Calculations on the gas-phase dissociative ionization e⁻ + FeOBr2 → FeOBr⁺ + Br + 2 e⁻ with ωB97M-V//ωB97X-D3(BJ) (remark: not checked against measurements) yield a thermochemical threshold at 0 K of 11.82 eV. With r²SCAN on rescaled PBEsol geometries, we obtain for a free-standing 1.95 nm diameter [110] nanowire of Pt (Fm-3m) (55 atoms per repeat, 300 K, current along the wire) (remark: not checked against measurements; the k-mesh may miscount a channel) a G_ball of 51.1 G₀, an area-normalized ballistic conductance of 1.31 ×10¹⁵ S/m², an area-normalized ballistic conductance relative to bulk of 0.644 and a conductivity relative to bulk at the same constant relaxation time of 0.434.